hybrid DFT (HSE06) gives the PbHg₄Se₅ (1 0 0) surface (Imm2, orthorhombic) (film 6.6 angstroms in thickness) a γ_surf of 0.2 J/m^2.
vdW-DF3-opt2 gives the Ta₃MoSi₂ (1 1 0) surface (Fmm2, orthorhombic) (film 8.7 angstroms in thickness) (remark: doubtful: it includes the strain energy of another functional's geometry) a γ_surf of 2.7 J/m^2.